DFT results

| crystal | symmetry | functional | remark | result |
|---|---|---|---|---|
| BrCl3CsNa2Rb | Cm, no. 8 | PBEsol+D3(BJ) | doubtful | hole eff. mass (directional harmonic avg.) 1.364 m₀ |
| CdClIMgO2Pb | Cm, no. 8 | PBEsol | doubtful | hole eff. mass (directional harmonic avg.) 0.775 m₀ |
| BaPb2S3 | P-3m1 | r2SCAN | doubtful | hole eff. mass (directional harmonic avg.) 0.333 m₀ |
| BiCsF6K2 | R3, no. 146 | PBEsol | doubtful | hole eff. mass (directional harmonic avg.) 3.558 m₀ |
| BaCaGeS4 | P21/m | PBEsol | - | hole eff. mass (directional harmonic avg.) 0.631 m₀ |
| MgGaAlSe2STe | P1 | PBEsol | doubtful | hole eff. mass (directional harmonic avg.) 0.462 m₀ |
| AuIK2 | Fm-3m, no. 225 | rSCAN | - | hole eff. mass (directional harmonic avg.) 0.605 m₀ |
| Br6PoRb2 | I4/m, no. 87 | PBEsol | - | hole eff. mass (directional harmonic avg.) 1.425 m₀; G_Hill 4.00 GPa; Young's modulus (Voigt–Reuss–Hill average) 10.70 GPa; single-crystal elastic constant C11 18.54 GPa; single-crystal elastic constant C12 5.28 GPa |
| BeCl5CsMg | P1, no. 1 | LDA+SOC | doubtful | hole eff. mass (directional harmonic avg.) 2.051 m₀ |
| AgIn2NaS2Te2 | C2, no. 5 | PBEsol | - | hole eff. mass (directional harmonic avg.) 0.243 m₀ |
| ordered Cs0.75Rb0.25O | C2, no. 5 | PBEsol | - | hole eff. mass (directional harmonic avg.) 3.675 m₀; G_Hill 8.63 GPa; Young's modulus (Voigt–Reuss–Hill average) 23.56 GPa; largest normal-mode wavenumber at the simulation cell's Brillouin-zone center 837.3 cm⁻¹; mixing enthalpy with respect to Cmce CsO and Cmce RbO 2.964 meV/atom; Poisson's ratio ν_H in the Hill approximation 0.366 |
| CuScTe2 | I-42d, no. 122 | PBEsol | - | hole eff. mass (directional harmonic avg.) 1.604 m₀; G_Hill 6.44 GPa; Young's modulus (Voigt–Reuss–Hill average) 18.55 GPa; single-crystal elastic constant C11 63.02 GPa; single-crystal elastic constant C12 47.66 GPa |
| GeO5SiZn | C2/c, no. 15 | AK13 | doubtful | hole eff. mass (directional harmonic avg.) 3.042 m₀ |
| BaS4W | I41/a, no. 88 | LDA | - | hole eff. mass (directional harmonic avg.) 1.147 m₀ |
| ordered PbS0.2Se0.8 | C2/m, no. 12 | GAM | doubtful | hole eff. mass (directional harmonic avg.) 0.195 m₀ |
| K2Li2O4Pt | C2/m, no. 12 | PBEsol | doubtful | hole eff. mass (directional harmonic avg.) 2.648 m₀ |
| Ca3Se2Te | P-3m1, no. 164 | PBEsol | - | hole eff. mass (directional harmonic avg.) 0.382 m₀; G_Hill 31.31 GPa; Young's modulus (Voigt–Reuss–Hill average) 77.11 GPa; single-crystal elastic constant C11 86.99 GPa; single-crystal elastic constant C12 24.60 GPa |
| CsRbCdZnF6 | F-43m | PBEsol | doubtful | hole eff. mass (directional harmonic avg.) 1.052 m₀ |
| Al2AsIn2Sb3 | P-4m2, no. 115 | PBEsol | - | hole eff. mass (directional harmonic avg.) 0.070 m₀; G_Hill 26.05 GPa; Young's modulus (Voigt–Reuss–Hill average) 66.78 GPa; single-crystal elastic constant C11 91.10 GPa; single-crystal elastic constant C12 23.03 GPa |
| H4PtSr | Immm, no. 71 | MS2 | doubtful | hole eff. mass (directional harmonic avg.) 1.195 m₀ |
| Ag6As2O6SeS | R3 | PBEsol | - | hole eff. mass (directional harmonic avg.) 0.746 m₀ |
| GeSi2Sn3 | Imm2, no. 44 | LAK | - | hole eff. mass (directional harmonic avg.) 0.116 m₀ |
| ordered Zr0.5Ti0.5Br4 | P2, no. 3 | r2SCAN-L | doubtful | hole eff. mass (directional harmonic avg.) 2.313 m₀ |
| In4S4SeTe | C2/m, no. 12 | MGGAC | - | hole eff. mass (directional harmonic avg.) 0.400 m₀ |